Computed values

compound & case & functional & remark & infrared intensity (per cell, field normal to the surface) [km/mol] \\
\hline
otherwise H-covered Si(110) & band of the Si-H stretch of SiH bonded to Si (one mode per cell) at the reacting site after the step Si2H5* → SiH* + SiH4(g) (at two bonded surface atoms (Si-Si2H5 and Si-H)), 1.3 nm² cell & GGA-PBEsol & not checked against measurements; the product may have lower forms & 1.8 \\
adsorbate-free Mo(110) & band of the N-H stretch of NH bonded to C and two Mo (one mode per cell) at the reacting site after the step aniline → NHPh* + H* (aniline dissociates at a bond to H), lateral cell size 1.1 nm² & GGA-PBEsol & not checked against measurements; the product may have lower forms & 0.5 \\
α-cristobalite SiO2(101) with 4.9 single silanols per nm² & band of the bend of OH bonded to Si (mixed with the symmetric Si-O stretch of OH bonded to Si; the 3rd highest in wavenumber of 3 such; one mode per cell) at the reacting site after the step Si-O-H* + HfCl4 → Si-O-HfCl3* + HCl (earlier: SiCl4 binds at O-H and loses Cl as HCl, then H2O replaces the grafted group's Cl with OH, releasing HCl (three times)), 1.6 nm² cell & r2SCAN+rVV10 & not checked against measurements; the product may have lower forms & 5.4 \\
adsorbate-free Ir(111) & band of the symmetric Ir-Si stretch of SiH2 bonded to three Ir (mixed with the rock of SiH2 bonded to three Ir; bend of IrH bonded to 9 Ir and Si; one mode per cell) at the reacting site before the step SiH3* → SiH2* + H* (earlier: SiH4 dissociates at its bond to H), lateral cell size 1.0 nm² & rev-vdW-DF2 & not checked against measurements; one H had left the Si atom beforehand, which the equation doesn't show & 0.8 \\